Calculations on interstitial H in amorphous Ga-Zn oxide (Ga:Zn = 1:1) (162-atom sample no. 3) with HSE06 (relaxed in HSE06) + transition-state theory with r2SCAN prefactors (remark: a learned potential made the glass; the activation energy is too high, to judge by measurements; the highest saddle's energy is only estimated) yield a log10 diffusion coefficient (cm²/s) of the defect with charge +1 at T = 100 °C of -18.2, a log10 diffusion coefficient (cm²/s) of the defect with charge +1 at T = 200 °C of -14.5, a log10 diffusion coefficient (cm²/s) of the defect with charge +1 at T = 300 °C of -12.0 and a log10 diffusion coefficient (cm²/s) of the defect with charge +1 at T = 400 °C of -10.3.

With HSE06 + transition-state theory with r2SCAN prefactors, we obtain for V_O defect in amorphous In-Ga-Zn oxide, In/Ga/Zn = 1/1/2 (162-atom model no. 3) (remark: a learned potential made the glass; not checked against measurements) a log10 of the effective defect diffusivity in cm²/s at 100 °C, Fermi level at the conduction band minimum, including trapping at charge 0 of -20.6, a log10 of the effective defect diffusivity in cm²/s at 200 °C, Fermi level at the conduction band minimum, including trapping at charge 0 of -16.2, a log10 of the effective defect diffusivity in cm²/s at 300 °C, Fermi level at the conduction band minimum, including trapping at charge 0 of -13.3 and a log10 of the effective defect diffusivity in cm²/s at 400 °C, Fermi level at the conduction band minimum, including trapping at charge 0 of -11.4.

With DD-PBE0 + transition-state theory with r2SCAN prefactors, we obtain for an O vacancy in amorphous InGaZnO4 of low density (5.53 g/cm³) (168-atom sample no. 3) (remark: a learned potential made the glass; not checked against measurements; corrected for the glass's own relaxation) a log10 diffusion coefficient (cm²/s) of the defect with charge +2 at T = 100 °C of -18.6, a log10 diffusion coefficient (cm²/s) of the defect with charge +2 at T = 200 °C of -15.1, a log10 diffusion coefficient (cm²/s) of the defect with charge +2 at T = 300 °C of -12.8 and a log10 diffusion coefficient (cm²/s) of the defect with charge +2 at T = 400 °C of -11.2.

With HSE06 + transition-state theory with r2SCAN prefactors, we obtain for an O vacancy in amorphous In-Zn oxide (In:Zn = 1:2) (156-atom sample no. 6) (remark: a learned potential made the glass; not checked against measurements; the highest saddle's energy is only estimated) a log10 diffusion coefficient (cm²/s) of the defect with charge +2 at T = 100 °C of -17.7, a log10 diffusion coefficient (cm²/s) of the defect with charge +2 at T = 200 °C of -14.0, a log10 diffusion coefficient (cm²/s) of the defect with charge +2 at T = 300 °C of -11.7 and a log10 diffusion coefficient (cm²/s) of the defect with charge +2 at T = 400 °C of -10.2.

Calculations on H at an interstitial site in a-Ga2O3 (180-atom model no. 8) with HSE06 (relaxed in HSE06) + transition-state theory with r2SCAN prefactors (remark: a learned potential made the glass; the activation energy is too high, to judge by measurements) yield a log10 of the effective defect diffusivity in cm²/s at 100 °C, Fermi level at the conduction band minimum, including trapping at charge -1 of -19.1, a log10 of the effective defect diffusivity in cm²/s at 200 °C, Fermi level at the conduction band minimum, including trapping at charge -1 of -15.5, a log10 of the effective defect diffusivity in cm²/s at 300 °C, Fermi level at the conduction band minimum, including trapping at charge -1 of -13.1 and a log10 of the effective defect diffusivity in cm²/s at 400 °C, Fermi level at the conduction band minimum, including trapping at charge -1 of -11.4.

With r2SCAN + transition-state theory, we obtain for interstitial H in amorphous In-Ga-Zn oxide (In:Ga:Zn = 2:3:1) (174-atom sample no. 3) (remark: a learned potential made the glass; the activation energy is too high, to judge by measurements) a log10 diffusion coefficient (cm²/s) of the defect with charge +1 at T = 100 °C of -16.2, a log10 diffusion coefficient (cm²/s) of the defect with charge +1 at T = 200 °C of -13.3, a log10 diffusion coefficient (cm²/s) of the defect with charge +1 at T = 300 °C of -11.3 and a log10 diffusion coefficient (cm²/s) of the defect with charge +1 at T = 400 °C of -10.0.

With HISS + transition-state theory with r2SCAN prefactors, we obtain for V_O defect in amorphous In-Ga-Zn oxide, In/Ga/Zn = 1/3/2 (sample-averaged) (remark: a learned potential made the glass; not checked against measurements) a log10 of the effective defect diffusivity in cm²/s at 100 °C, Fermi level at the conduction band minimum, including trapping at charge 0 of -34.6, a log10 of the effective defect diffusivity in cm²/s at 200 °C, Fermi level at the conduction band minimum, including trapping at charge 0 of -27.4, a log10 of the effective defect diffusivity in cm²/s at 300 °C, Fermi level at the conduction band minimum, including trapping at charge 0 of -22.8 and a log10 of the effective defect diffusivity in cm²/s at 400 °C, Fermi level at the conduction band minimum, including trapping at charge 0 of -19.5.

Calculations on a-In-Ga-Zn-O (In:Ga:Zn = 1:3:6) containing an H_i defect (154-atom model no. 6) with DD-PBE0 + transition-state theory with r2SCAN prefactors (remark: a learned potential made the glass; the activation energy is too high, to judge by measurements) yield a log10 diffusion coefficient (cm²/s) of the defect with charge +1 at T = 100 °C of -14.3, a log10 diffusion coefficient (cm²/s) of the defect with charge +1 at T = 200 °C of -11.6, a log10 diffusion coefficient (cm²/s) of the defect with charge +1 at T = 300 °C of -9.8 and a log10 diffusion coefficient (cm²/s) of the defect with charge +1 at T = 400 °C of -8.6.

With DD-PBE0 + transition-state theory with r2SCAN prefactors, we obtain for V_O defect in amorphous In-Ga-Zn oxide, In/Ga/Zn = 5/1/6 (162-atom model no. 7) (remark: a learned potential made the glass; not checked against measurements; the highest saddle's energy is only estimated; corrected for the glass's own relaxation) a log10 diffusion coefficient (cm²/s) of the defect with charge +2 at T = 100 °C of -19.1, a log10 diffusion coefficient (cm²/s) of the defect with charge +2 at T = 200 °C of -15.3, a log10 diffusion coefficient (cm²/s) of the defect with charge +2 at T = 300 °C of -12.9 and a log10 diffusion coefficient (cm²/s) of the defect with charge +2 at T = 400 °C of -11.2.

Calculations on an O vacancy in amorphous In-Ga-Zn oxide (In:Ga:Zn = 4:1:1) (174-atom sample no. 3) with DD-PBE0 + transition-state theory with r2SCAN prefactors (remark: a learned potential made the glass; not checked against measurements) yield a log10 diffusion coefficient (cm²/s) of the defect with charge +2 at T = 100 °C of -15.8, a log10 diffusion coefficient (cm²/s) of the defect with charge +2 at T = 200 °C of -12.9, a log10 diffusion coefficient (cm²/s) of the defect with charge +2 at T = 300 °C of -11.1 and a log10 diffusion coefficient (cm²/s) of the defect with charge +2 at T = 400 °C of -9.8.

Calculations on V_O defect in amorphous In-Ga-Zn oxide, In/Ga/Zn = 4/2/3 (sample-averaged) with r2SCAN + transition-state theory (remark: a learned potential made the glass; not checked against measurements) yield a log10 diffusion coefficient (cm²/s) of the defect with charge +2 at T = 100 °C of -18.9, a log10 diffusion coefficient (cm²/s) of the defect with charge +2 at T = 200 °C of -15.2, a log10 diffusion coefficient (cm²/s) of the defect with charge +2 at T = 300 °C of -12.8 and a log10 diffusion coefficient (cm²/s) of the defect with charge +2 at T = 400 °C of -11.1.

Calculations on vacant O site in amorphous In–Ga oxide (In:Ga = 3:1) (180-atom model no. 8) with r2SCAN + transition-state theory (remark: a learned potential made the glass; not checked against measurements; corrected for the glass's own relaxation) yield a log10 diffusion coefficient (cm²/s) of the defect with charge +2 at T = 100 °C of -18.5, a log10 diffusion coefficient (cm²/s) of the defect with charge +2 at T = 200 °C of -14.7, a log10 diffusion coefficient (cm²/s) of the defect with charge +2 at T = 300 °C of -12.2 and a log10 diffusion coefficient (cm²/s) of the defect with charge +2 at T = 400 °C of -10.4.

Calculations on hydrogen interstitial defect in a-Ga-Zn-O, Ga/Zn = 1/2 (156-atom model no. 1) with HSE06 + transition-state theory with r2SCAN prefactors (remark: a learned potential made the glass; the activation energy is too high, to judge by measurements) yield a log10 of the effective defect diffusivity in cm²/s at 100 °C, Fermi level at the conduction band minimum, including trapping at charge -1 of -18.0, a log10 of the effective defect diffusivity in cm²/s at 200 °C, Fermi level at the conduction band minimum, including trapping at charge -1 of -14.6, a log10 of the effective defect diffusivity in cm²/s at 300 °C, Fermi level at the conduction band minimum, including trapping at charge -1 of -12.4 and a log10 of the effective defect diffusivity in cm²/s at 400 °C, Fermi level at the conduction band minimum, including trapping at charge -1 of -10.9.

With HSE06 (relaxed in HSE06) + transition-state theory with r2SCAN prefactors, we obtain for vacant O site in amorphous Ga–Zn oxide (Ga:Zn = 1:5) (150-atom model no. 6) (remark: a learned potential made the glass; not checked against measurements; corrected for the glass's own relaxation) a log10 of the effective defect diffusivity in cm²/s at 100 °C, Fermi level at the conduction band minimum, including trapping at charge 0 of -18.6, a log10 of the effective defect diffusivity in cm²/s at 200 °C, Fermi level at the conduction band minimum, including trapping at charge 0 of -15.0, a log10 of the effective defect diffusivity in cm²/s at 300 °C, Fermi level at the conduction band minimum, including trapping at charge 0 of -12.6 and a log10 of the effective defect diffusivity in cm²/s at 400 °C, Fermi level at the conduction band minimum, including trapping at charge 0 of -11.0.

Calculations on an O vacancy in amorphous In-Ga-Zn oxide (In:Ga:Zn = 2:1:2) (161-atom sample no. 6) with HISS + transition-state theory with r2SCAN prefactors (remark: a learned potential made the glass; not checked against measurements; the highest saddle's energy is only estimated; corrected for the glass's own relaxation) yield a log10 of the effective defect diffusivity in cm²/s at 300 °C, Fermi level at the conduction band minimum, including trapping at charge 0 of -16.4 and a log10 of the effective defect diffusivity in cm²/s at 400 °C, Fermi level at the conduction band minimum, including trapping at charge 0 of -14.2.

With HSE06 + transition-state theory with r2SCAN prefactors, we obtain for hydrogen interstitial defect in a-In-Ga-O, In/Ga = 1/2 (180-atom model no. 5) (remark: a learned potential made the glass; the activation energy is too high, to judge by measurements) a log10 of the effective defect diffusivity in cm²/s at 100 °C, Fermi level at the conduction band minimum, including trapping at charge -1 of -18.2, a log10 of the effective defect diffusivity in cm²/s at 200 °C, Fermi level at the conduction band minimum, including trapping at charge -1 of -14.5, a log10 of the effective defect diffusivity in cm²/s at 300 °C, Fermi level at the conduction band minimum, including trapping at charge -1 of -12.1 and a log10 of the effective defect diffusivity in cm²/s at 400 °C, Fermi level at the conduction band minimum, including trapping at charge -1 of -10.4.

Calculations on V_O defect in amorphous In-Ga-Zn oxide, In/Ga/Zn = 5/1/3 (168-atom model no. 5) with HISS + transition-state theory with r2SCAN prefactors (remark: a learned potential made the glass; not checked against measurements) yield a log10 diffusion coefficient (cm²/s) of the defect with charge +2 at T = 100 °C of -20.0, a log10 diffusion coefficient (cm²/s) of the defect with charge +2 at T = 200 °C of -16.4, a log10 diffusion coefficient (cm²/s) of the defect with charge +2 at T = 300 °C of -13.9 and a log10 diffusion coefficient (cm²/s) of the defect with charge +2 at T = 400 °C of -12.2.

Calculations on hydrogen interstitial defect in a-In-Ga-O, In/Ga = 1/5 (sample-averaged) with r2SCAN + transition-state theory (remark: a learned potential made the glass; the activation energy is too high, to judge by measurements) yield a log10 of the effective defect diffusivity in cm²/s at 100 °C, Fermi level at the conduction band minimum, including trapping at charge -1 of -19.5, a log10 of the effective defect diffusivity in cm²/s at 200 °C, Fermi level at the conduction band minimum, including trapping at charge -1 of -15.7, a log10 of the effective defect diffusivity in cm²/s at 300 °C, Fermi level at the conduction band minimum, including trapping at charge -1 of -13.2 and a log10 of the effective defect diffusivity in cm²/s at 400 °C, Fermi level at the conduction band minimum, including trapping at charge -1 of -11.5.

Calculations on hydrogen interstitial defect in a-In-Zn-O, In/Zn = 2/1 (168-atom model no. 5) with HISS + transition-state theory with r2SCAN prefactors (remark: a learned potential made the glass; the activation energy is too high, to judge by measurements) yield a log10 diffusion coefficient (cm²/s) of the defect with charge +1 at T = 100 °C of -20.0, a log10 diffusion coefficient (cm²/s) of the defect with charge +1 at T = 200 °C of -16.0, a log10 diffusion coefficient (cm²/s) of the defect with charge +1 at T = 300 °C of -13.4 and a log10 diffusion coefficient (cm²/s) of the defect with charge +1 at T = 400 °C of -11.5.

With HISS + transition-state theory with r2SCAN prefactors, we obtain for hydrogen interstitial defect in a-Ga-Zn-O, Ga/Zn = 5/1 (174-atom model no. 4) (remark: a learned potential made the glass; the activation energy is too high, to judge by measurements) a log10 diffusion coefficient (cm²/s) of the defect with charge +1 at T = 100 °C of -23.3, a log10 diffusion coefficient (cm²/s) of the defect with charge +1 at T = 200 °C of -18.5, a log10 diffusion coefficient (cm²/s) of the defect with charge +1 at T = 300 °C of -15.4 and a log10 diffusion coefficient (cm²/s) of the defect with charge +1 at T = 400 °C of -13.2.

Calculations on interstitial H in amorphous In-Zn oxide (In:Zn = 1:5) (150-atom sample no. 6) with DD-PBE0 + transition-state theory with r2SCAN prefactors (remark: a learned potential made the glass; the activation energy is too high, to judge by measurements; the highest saddle's energy is only estimated) yield a log10 diffusion coefficient (cm²/s) of the defect with charge +1 at T = 100 °C of -14.4, a log10 diffusion coefficient (cm²/s) of the defect with charge +1 at T = 200 °C of -11.8, a log10 diffusion coefficient (cm²/s) of the defect with charge +1 at T = 300 °C of -10.1 and a log10 diffusion coefficient (cm²/s) of the defect with charge +1 at T = 400 °C of -8.9.

With HSE06 (relaxed in HSE06) + transition-state theory with r2SCAN prefactors, we obtain for an O vacancy in amorphous In-Zn oxide (In:Zn = 1:3) (153-atom sample no. 6) (remark: a learned potential made the glass; not checked against measurements; corrected for the glass's own relaxation) a log10 diffusion coefficient (cm²/s) of the defect with charge +2 at T = 100 °C of -19.2, a log10 diffusion coefficient (cm²/s) of the defect with charge +2 at T = 200 °C of -15.1, a log10 diffusion coefficient (cm²/s) of the defect with charge +2 at T = 300 °C of -12.5 and a log10 diffusion coefficient (cm²/s) of the defect with charge +2 at T = 400 °C of -10.8.

With r2SCAN + transition-state theory, we obtain for H at an interstitial site in a-In2O3 (180-atom model no. 6) (remark: a learned potential made the glass; the activation energy is too high, to judge by measurements) a log10 diffusion coefficient (cm²/s) of the defect with charge +1 at T = 100 °C of -20.1, a log10 diffusion coefficient (cm²/s) of the defect with charge +1 at T = 200 °C of -16.1, a log10 diffusion coefficient (cm²/s) of the defect with charge +1 at T = 300 °C of -13.6 and a log10 diffusion coefficient (cm²/s) of the defect with charge +1 at T = 400 °C of -11.8.

Calculations on hydrogen interstitial defect in a-In-Zn-O, In/Zn = 5/1 (174-atom model no. 7) with r2SCAN + transition-state theory (remark: a learned potential made the glass; the activation energy is too high, to judge by measurements) yield a log10 diffusion coefficient (cm²/s) of the defect with charge +1 at T = 100 °C of -17.2, a log10 diffusion coefficient (cm²/s) of the defect with charge +1 at T = 200 °C of -14.1, a log10 diffusion coefficient (cm²/s) of the defect with charge +1 at T = 300 °C of -12.1 and a log10 diffusion coefficient (cm²/s) of the defect with charge +1 at T = 400 °C of -10.7.

Calculations on an O vacancy in amorphous In-Ga-Zn oxide (In:Ga:Zn = 3:2:1) (174-atom sample no. 7) with DD-PBE0 + transition-state theory with r2SCAN prefactors (remark: a learned potential made the glass; not checked against measurements) yield a log10 diffusion coefficient (cm²/s) of the defect with charge +2 at T = 100 °C of -16.7, a log10 diffusion coefficient (cm²/s) of the defect with charge +2 at T = 200 °C of -13.6, a log10 diffusion coefficient (cm²/s) of the defect with charge +2 at T = 300 °C of -11.5 and a log10 diffusion coefficient (cm²/s) of the defect with charge +2 at T = 400 °C of -10.1.

Calculations on vacant O site in amorphous In–Ga oxide (In:Ga = 1:1) (180-atom model no. 1) with r2SCAN + transition-state theory (remark: a learned potential made the glass; not checked against measurements) yield a log10 of the effective defect diffusivity in cm²/s at 100 °C, Fermi level at the conduction band minimum, including trapping at charge 0 of -19.9, a log10 of the effective defect diffusivity in cm²/s at 200 °C, Fermi level at the conduction band minimum, including trapping at charge 0 of -16.0, a log10 of the effective defect diffusivity in cm²/s at 300 °C, Fermi level at the conduction band minimum, including trapping at charge 0 of -13.5 and a log10 of the effective defect diffusivity in cm²/s at 400 °C, Fermi level at the conduction band minimum, including trapping at charge 0 of -11.8.

With r2SCAN + transition-state theory, we obtain for interstitial H in amorphous Ga-Zn oxide (Ga:Zn = 2:1) (168-atom sample no. 4) (remark: a learned potential made the glass; the activation energy is too high, to judge by measurements) a log10 of the effective defect diffusivity in cm²/s at 100 °C, Fermi level at the conduction band minimum, including trapping at charge -1 of -18.9, a log10 of the effective defect diffusivity in cm²/s at 200 °C, Fermi level at the conduction band minimum, including trapping at charge -1 of -15.0, a log10 of the effective defect diffusivity in cm²/s at 300 °C, Fermi level at the conduction band minimum, including trapping at charge -1 of -12.5 and a log10 of the effective defect diffusivity in cm²/s at 400 °C, Fermi level at the conduction band minimum, including trapping at charge -1 of -10.7.

Calculations on V_O defect in amorphous In-Ga-Zn oxide, In/Ga/Zn = 3/1/2 (168-atom model no. 6) with HSE06 + transition-state theory with r2SCAN prefactors (remark: a learned potential made the glass; not checked against measurements; corrected for the glass's own relaxation; a lower path may be missing) yield a log10 diffusion coefficient (cm²/s) of the defect with charge +2 at T = 100 °C of -20.5, a log10 diffusion coefficient (cm²/s) of the defect with charge +2 at T = 200 °C of -16.4, a log10 diffusion coefficient (cm²/s) of the defect with charge +2 at T = 300 °C of -13.7 and a log10 diffusion coefficient (cm²/s) of the defect with charge +2 at T = 400 °C of -11.8.

Calculations on a-In-Ga-Zn-O (In:Ga:Zn = 1:4:1) containing an H_i defect (174-atom model no. 1) with r2SCAN + transition-state theory (remark: a learned potential made the glass; the activation energy is too high, to judge by measurements) yield a log10 diffusion coefficient (cm²/s) of the defect with charge +1 at T = 100 °C of -18.2, a log10 diffusion coefficient (cm²/s) of the defect with charge +1 at T = 200 °C of -14.8, a log10 diffusion coefficient (cm²/s) of the defect with charge +1 at T = 300 °C of -12.6 and a log10 diffusion coefficient (cm²/s) of the defect with charge +1 at T = 400 °C of -11.1.

With HSE06 (relaxed in HSE06) + transition-state theory with r2SCAN prefactors, we obtain for hydrogen interstitial defect in a-In-W-O, In/W = 14/1 (156-atom model no. 1) (remark: a learned potential made the glass; the activation energy is too high, to judge by measurements) a log10 diffusion coefficient (cm²/s) of the defect with charge +1 at T = 100 °C of -19.0, a log10 diffusion coefficient (cm²/s) of the defect with charge +1 at T = 200 °C of -15.4, a log10 diffusion coefficient (cm²/s) of the defect with charge +1 at T = 300 °C of -13.1 and a log10 diffusion coefficient (cm²/s) of the defect with charge +1 at T = 400 °C of -11.4.

With DD-PBE0 + transition-state theory with r2SCAN prefactors, we obtain for V_O defect in amorphous In-Ga-Zn oxide, In/Ga/Zn = 10/1/1 (177-atom model no. 1) (remark: a learned potential made the glass; not checked against measurements) a log10 diffusion coefficient (cm²/s) of the defect with charge +2 at T = 100 °C of -18.9, a log10 diffusion coefficient (cm²/s) of the defect with charge +2 at T = 200 °C of -15.1, a log10 diffusion coefficient (cm²/s) of the defect with charge +2 at T = 300 °C of -12.7 and a log10 diffusion coefficient (cm²/s) of the defect with charge +2 at T = 400 °C of -10.9.

With HISS + transition-state theory with r2SCAN prefactors, we obtain for interstitial H in amorphous In-Ga-Zn oxide (In:Ga:Zn = 3:1:1) (168-atom sample no. 7) (remark: a learned potential made the glass; the activation energy is too high, to judge by measurements) a log10 diffusion coefficient (cm²/s) of the defect with charge +1 at T = 100 °C of -18.4, a log10 diffusion coefficient (cm²/s) of the defect with charge +1 at T = 200 °C of -14.7, a log10 diffusion coefficient (cm²/s) of the defect with charge +1 at T = 300 °C of -12.4 and a log10 diffusion coefficient (cm²/s) of the defect with charge +1 at T = 400 °C of -10.7.